We ran DFT (r2SCAN) on intermetallic Co$_6$PtNi (space group P-6m2, hexagonal) and found that its magnetic moment per atom is 1.5 μB per atom. We ran DFT (r2SCAN) on the indium aluminum antimonide In$_2$AlSb$_3$ (space group C222, orthorhombic) and found that its crystal density is 5.187 g cm⁻³, its mean distance to the closest neighbouring atom is 2.739 Å, its cell parameter a is 6.427 Å, its length of lattice vector b is 19.27 Å and its cell length c is 6.431 Å.